DFT results

[DFT-r2SCAN] Mg4Pd5Cu [#123]: density of states at the Fermi energy = 0.29 per eV per atom
[DFT-r2SCAN] PtCu2Zn [#119]: density of states at the Fermi energy = 0.25 per eV per atom
[DFT-r2SCAN] CuZn2In [#11]: density of states at the Fermi energy = 0.29 per eV per atom
[DFT-r2SCAN] Mn2S3 [#148]: density of states at the Fermi energy = 0.29 per eV per atom